Calculated properties

- non-crystalline HfO2 carrying 6.7 OH per nm² of surface, surface Hf atom (bonded to 6 O, and to N of the adsorbate; 3.3 Å below the adsorbate-free surface's top heavy atom) beside intact adsorbed NF3, adsorbed at an areal density of 0.84/nm²: HSE06 ΔSCF on r2SCAN+rVV10 geometries (remark: its lab check passed, but had no case like this; one small patch, and a learned potential made the glass; its calibration, in a metal, may not carry over; less sure for a transition metal in a compound) binding energy E_b of the hafnium 4f7/2 level with respect to the vacuum level of the surface without adsorbates (calibrated to one measured line) 20.79 eV